Q: What does RPBE give for lateral Cu transport along the coincidence interface of the (111) face of Rh with the Si-terminated (111) face of 3C-SiC (4:3 lattice match, 30° rotation, strains of 0.7% and 0.7% in SiC) (remark: the same calculation in r2SCAN missed its lab check; an idealized interface; may depend on the cell's width)?
A: The excess energy of interstitial or interstitialcy Cu over the most favorable Cu state there is 3.10 eV.